Simulation summary

crystal, theory, remark, material density [g/cm3], modulus of elasticity [GPa], average bond length d_avg [angstrom], formation energy [eV atom⁻¹]
amorphous Sb36Se64, r²SCAN+rVV10, a learned potential made the glass, 5.144, 18.5, 2.628, -0.155